[r²SCAN] Ba1 Br2 Cl4 in C2/m: total magnetic moment per atom = 0.0 μ_B/atom
[HSE] PbF2 in Fm-3m: total magnetic moment per atom = 0.0 μ_B/atom